DFT results

Compound  Symmetry  System  Functional  Remark  Result
GdScSi2  Amm2  -  PET-OMat-S (machine-learned potential)  without LO-TO splitting  top optical phonon 351 cm-1
FeNi3  -  (111) thin film, t ≈ 8 Å, outermost Ni atoms replaced with Pt  optB88-vdW  -  density of states within about 0.2 eV of the Fermi level 0.857 states/eV per atom; largest spin moment on one atom 2.878 μB
GaIn2BaNaP4  P-42m, No. 111  -  PBE  -  density 3.762 g/cm³; mean distance to the nearest neighbour 2.646 Å; lattice constant a 6.504 Å; lattice constant c 6.090 Å; mean distance from In to its 4 nearest neighbours 2.780 Å; mean distance from Ga to its 4 nearest neighbours 2.546 Å
hexagonal diamond Si  P63/mmc, No. 194  (11-20) surface, H-terminated 5.7 Å slab  PW91  -  ionization energy 5.3 eV
MnIrGe2  P6/mmm  -  r2SCAN  doubtful: it includes the strain energy of another functional's geometry  energy of formation 0.0 eV/atom
theta-Al2O3  -  neutral aluminum vacancy (V_Al) (6-fold site), periodic cell with 30 atoms  revPBE  -  net spin moment of the cell 3 μB; largest spin moment on one atom 0.502 μB
monoclinic NbTe2  C2/m  (010) surface, 3.6 Å film  PBEsol  -  mean distance to the nearest neighbour 2.671 Å; distance between the film's outermost nuclei 2.743 Å; shortest distance between two atoms 2.671 Å
Si3C2Ge  I-4m2, No. 119  phosphorus-for-germanium substitution (P_Ge), 1 of 5 replaced  r2SCAN  -  substitution energy -1.0 eV